Calculated properties

| crystal | symmetry | theory | energy of formation [eV per atom] |
|---|---|---|---|
| Pb2NiCoZr2 | P-4m2 | MACE-MPA-0 (machine-learned potential) | -0.29 |